formula  method  remark  result
the reaction cyclo[C(CHCH)CHCHCHCHCH]* + O* → cyclo[C(CHC)CHCHCHCHCH]* + OH* on Mo(111)  harmonic transition-state theory on r2SCAN+rVV10//rev-vdW-DF2  the same calculation in rev-vdW-DF2 missed its lab check on barriers  log10 of the forward rate constant in site⁻¹ s⁻¹ at 200 °C and unit coverages 7.1; log10 of the forward rate constant in site⁻¹ s⁻¹ at 300 °C and unit coverages 8.2; log10 of the forward rate constant in site⁻¹ s⁻¹ at 400 °C and unit coverages 9.0; log10 of the reverse rate constant in s⁻¹ at 300 °C, per site at unit coverages 9.3
the reaction CH3NC(CH3)O* → CH3NC(CH2)O* + H* on Ru(10-11)  harmonic transition-state theory on rev-vdW-DF2  this method missed its lab check on barriers  200 °C forward rate constant, log10(k/s⁻¹) 8.4; 300 °C forward rate constant, log10(k/s⁻¹) 9.2; 400 °C forward rate constant, log10(k/s⁻¹) 9.7; log10 of the reverse rate constant in s⁻¹ at 300 °C, per site at unit coverages 5.8
the reaction cyclo[CCCH2CH2CCCH2CH]* → cyclo[CCCH2CHCCCHCH2]* + H* on Rh(211)  harmonic transition-state theory on rev-vdW-DF2  this method missed its lab check on barriers  200 °C forward rate constant, log10(k/s⁻¹) 7.1; 300 °C forward rate constant, log10(k/s⁻¹) 8.2; 400 °C forward rate constant, log10(k/s⁻¹) 8.9; log10 of the reverse rate constant in s⁻¹ at 300 °C, per site at unit coverages 6.3